DFT results

r2SCAN meta-GGA run on Sr6Mg13Sb13 (P-3) finished: mean energy of a set of vacancies = 1.05 eV
r2SCAN meta-GGA run on rhombohedral Y2Co17 finished: largest atomic moment = 1.97 μB, magnetisation = 1.41 T, size of the spin polarisation at Fermi level = 66 %, lead of parallel spins over the best other order = 98 meV per magnetic atom; vs experiment: saturation magnetisation = 1.26 T (Th2Zn17 type)
r2SCAN meta-GGA run on orthorhombic Mn2AlO6 (Cmmm) finished: theoretical band gap = 0.00 eV
r2SCAN+rVV10 run on CsNbO3 (Fd-3m) finished: density = 5.72 g/cm³, energy above competing phases = 77 meV/atom, cohesive energy = 5.92 eV/atom
r2SCAN meta-GGA run on NaTa6Nb4S4 (P4/mmm) finished: shear modulus = 23 GPa, Young's modulus = 63 GPa
r2SCAN meta-GGA run on Ni3Si2 (Pnma) finished: formation energy = -0.47 eV per atom; vs experiment: Ni3Si2 (orthorhombic, Cmc21): formation enthalpy = -224 kJ/mol (298 K)
r2SCAN meta-GGA run on cubic LiB6 (lithium hexaboride) (Pm-3m) finished: volume = 10.1 Å³ per atom
r2SCAN meta-GGA run on rhombohedral HfV4O12 (R-3) finished: shear modulus = 25 GPa, Young's modulus = 61 GPa
r2SCAN+rVV10 run on tetragonal BiCdO2Cl (P4mm) finished: density = 6.46 g/cm³, cohesive energy = 3.58 eV/atom
r2SCAN meta-GGA run on HfZnGa2 (P4/mmm) finished: formation energy = -0.42 eV per atom
r2SCAN meta-GGA run on tetragonal La2Zr3RuSn2 (P4/mmm) finished: formation energy = -0.65 eV per atom
r2SCAN+rVV10 run on La3NTe (Cmcm) finished: density = 6.99 g/cm³, energy above competing phases = 36 meV/atom, cohesive energy = 5.37 eV/atom, states at Fermi level = 0.64 per eV per atom
r2SCAN meta-GGA run on orthorhombic LiSbS2 (Pnma) finished: density = 3.57 g/cm³, energy above competing phases = -14 meV/atom, cohesive energy = 3.30 eV/atom
r2SCAN meta-GGA run on TaNbSn (P4/nmm) finished: bulk modulus = 153 GPa
G0W0 from r2SCAN (with r2SCAN's spin-orbit coupling added) run on Li2MgZnAs2 (I-42d) finished: theoretical least direct gap by G0W0 with spin-orbit coupling = 2.07 eV, theoretical excess of the least direct gap over the band gap by G0W0 with spin-orbit coupling = 0.00 eV
r2SCAN+rVV10 run on triclinic AgIn3Te2Se3 (P1) finished: magnetic moment = 0.00 μB per atom
HSE06 hybrid DFT run on rhombohedral Bi2TeS2 (R-3m) finished: theoretical least direct gap = 1.13 eV
r2SCAN meta-GGA run on monoclinic Ta8Zn3(001) (C2/m) finished: adsorption energy of whole H2O in r2SCAN = -0.41 eV
r2SCAN meta-GGA run on Y2PtSi6 (Cmce), (111) surface finished: surface energy = 1.43 J/m²
r2SCAN meta-GGA run on tetragonal ZrAl2Sn (I4/mmm) finished: density = 5.72 g/cm³, energy above competing phases = 115 meV/atom, cohesive energy = 4.38 eV/atom, states at Fermi level = 0.32 per eV per atom
PET-MAD, by heating in classical dynamics run on cubic perovskite SrNbO3 (Pm-3m), temperature: 1600 finished: temperature of its mean structure's first change of symmetry in dynamics under a universal potential = 150 K
r2SCAN+rVV10 run on trigonal ScMgBi2 (P-3m1) finished: formation energy = -0.49 eV per atom
r2SCAN meta-GGA run on orthorhombic MgBeSe2(120) (Pna21) finished: surface energy = 0.47 J/m²
r2SCAN meta-GGA run on Ni2Pd4GaSi5 (Pmc21) finished: bulk modulus = 164 GPa
r2SCAN meta-GGA run on cubic Pt3Cd(111) (Pm-3m) finished: surface energy = 1.36 J/m²
r2SCAN meta-GGA run on tetragonal Zr2VSi2 (P4/mbm) finished: shear modulus = 99 GPa, Young's modulus = 242 GPa
r2SCAN+U run on monoclinic V2Si4O13 (C2), element: Li finished: mean binding energy of Li in the voids = 3.08 eV, mean voltage on filling with Li = 3.08 V, swelling on filling with Li = -8.4 %, Li atoms taken up per formula unit = 2, energy above rivals once filled with Li = 77 meV per atom
r2SCAN meta-GGA run on tetragonal TcZn3In8Sn4P16(112) (P-4m2) finished: work function = 4.92 eV
r2SCANh run on Ti15WO32 (Fmmm), no spin finished: density = 4.72 g/cm³
r2SCAN meta-GGA run on Au4Ge3P5 (Pc) finished: density = 8.16 g/cm³, energy above competing phases = 16 meV/atom, cohesive energy = 3.68 eV/atom, states at Fermi level = 0.17 per eV per atom
band alignment (HSE06, as a correction to r2SCAN) run on monoclinic ordered NdGa0.5Al0.5O3(010) (P21/c), against: GaN (remark: about 0.5 eV less on a face of like energy; 4f levels left out) finished: barrier for holes from GaN by HSE06 = 1.26 eV, limiting barrier from GaN by HSE06 at the most stable face = 1.26 eV
the study of a defect (r2SCAN+rVV10, against HSE06's band edges, with one trapped carrier's self-interaction removed) run on tetragonal Zn4CrON4 (I-4), lithium-for-zinc substitution finished: defect's formation energy in mid-gap, under the growth that favours it = 1.64 eV